When monoclinic barium calcium telluride (BaCa4Te5) (#12) (-3% biaxial strain in the (001) plane) is calculated with DFT (r2SCAN), the strain energy per atom is 16.01 meV atom⁻¹ and the average in-plane stress (tensile positive) is -2.557 GPa.